Calculated properties

PBEsol gives $\mathrm{Si_{Al}}$ in tetragonal Al$_{3}$Ru$_{2}$ in I4/mmm (Al 4e site) (remark: not checked against measurements) a defect formation energy relative to the lowest-energy Si site at the Ru-rich limit where a native defect becomes spontaneous of 0.00 eV, a defect formation energy relative to the lowest-energy Si site at the Al-rich limit where a native defect becomes spontaneous of 0.00 eV and a formation energy relative to the most stable Si site, at the midpoint of the chemical potential range of 0.00 eV.
RPBE predicts that Si on Al's site in Al3Zr in I4/mmm (the 4d Al site, D023 structure) (remark: not checked against measurements) has a defect formation energy relative to the lowest-energy Si site at the Al-rich limit where a native defect becomes spontaneous of 0.20 eV, a defect formation energy relative to the lowest-energy Si site at the Zr-rich limit where a native defect becomes spontaneous of 0.20 eV and a formation energy relative to the most stable Si site, at the midpoint of the chemical potential range of 0.20 eV.